DFT results

- monoclinic MgP2O6 in C2/m: r2SCAN mean distance d_avg of the 5 nearest atoms from the P site 1.660 Å